Simulation summary

formula	method	remark	volumetric mass density [g/cm^3]	modulus of elasticity in tension [GPa]	average cation CN	mean bond distance [Å]	formation energy relative to the pure elements [eV/atom]
non-crystalline SiCaBO$_x$N$_y$ (Si:Ca:B = 64:26:10, O:N = 61:39)	r2SCAN+rVV10	a learned potential made the glass	2.797	112.907	4.453	1.929	-2.283